Simulation summary

At the DFT (r2SCAN) level, IrCo3TaNb (space group R3m) shows an atomic volume of 14 Å^3/atom. According to SevenNet-0 (machine-learned potential), InScK2O4 (space group P-6m2) (2 + 2 superlattice) has an atomic volume of 15 Å^3/atom.